Simulation summary

Within r2SCAN, a neutral Be-on-Te antisite in BeZnSeTe (Pmm2) (32-atom cell, from the pure elements) is found to have a defect formation energy of 4.45 eV.